r2SCAN predicts that H_i in AlCV2 (P63/mmc, #194) (most stable site, H next to 3 V and 3 Al and 1 C) has a QTAIM atomic charge q(H) of -0.81 e and a V_Bader(H) of 5.6 Å^3.